At the r2SCAN level, ordered Ba₁.₅Sr₁.₅Ge₂ (space group No. 38) shows a density of 4.61 g/cm³.
At the r2SCAN level, ordered PbZr₀.₅Ti₀.₅O₃ (space group No. 8) shows a density of 7.81 g/cm³.
At the r2SCAN level, PtGeO₄ (space group No. 65) shows a density of 9.07 g/cm³.
At the r2SCAN level, La₅Rh₂Ge (space group No. 140) (remark: elastically unstable) shows a density of 7.38 g/cm³.
According to r2SCAN, La2ScCu (space group P4mm) has a density of 5.95 g/cm³.
At the r2SCAN level, Mg5Zn6Al (space group Immm) (remark: elastically unstable) shows a density of 4.40 g/cm³.
At the r2SCAN level, NaTa₃N₅ (space group No. 63) shows a density of 9.98 g/cm³.
According to r2SCAN, La₅Y (space group No. 65) has a density of 5.82 g/cm³.